Q: What does LAK on r2SCAN geometries give for an O atom (bonded to 1 In and 3 Zn; 2.84 Å from the defect) at an O vacancy holding one H (charge -1; as H on metal; the missing O was bonded to 2 In and 1 Zn; nearest metals Zn at 1.8 Å, In at 2.1 Å, In at 2.3 Å, In at 3.3 Å and In at 3.4 Å) in amorphous InGaZnO_x (In/Ga/Zn molar ratio 2/1/3) (remark: such values missed their lab check; a learned potential made the glass; metals trap two of the electrons, and in HSE06 such forms are almost never as stable as charge +1; includes a lasting rearrangement of the glass)?
A: The C_Q(¹⁷O) is -2.00 MHz.

Q: What does RPBE//r2SCAN+rVV10 give for Ir(111) + 15.7 F/nm² (adsorbed on the bare surface) (surface unit cell of 0.76 nm²) (remark: r2SCAN+rVV10 missed its lab check on level shifts)?
A: The work function (WF) is 8.29 eV and the work function change relative to the unmodified surface is 2.93 eV.

Q: What does DFT-r2SCAN give for a Ga atom (bonded to 4 O; 3.53 Å from the defect) at an O vacancy holding two H (charge 0; as two H on metals; the missing O was bonded to 3 Ga; nearest metals Ga at 1.8 Å, Ga at 2.0 Å, Ga at 2.4 Å, Ga at 2.8 Å and Zn at 3.2 Å) in amorphous InGaZnO_x (In/Ga/Zn molar ratio 1/4/1) (remark: such values missed their lab check; a learned potential made the glass)?
A: The ⁷¹Ga NMR quadrupolar coupling parameter C_Q is 24.3 MHz and the electric-field-gradient (EFG) asymmetry η is 0.61.

Task: estimate the DFT-r2SCAN result for Au on Zr's site in PbZrO3 (Pbam).
Answer: closest gold–oxygen distance, charge state +1 2.01 Å, distance of the Au atom from the lattice site, charge +1 0.09 Å, closest gold–oxygen distance, charge state -1 2.02 Å, distance of the Au atom from the lattice site, charge -1 0.07 Å, closest gold–oxygen distance, charge state -3 2.01 Å and distance of the Au atom from the lattice site, charge -3 1.10 Å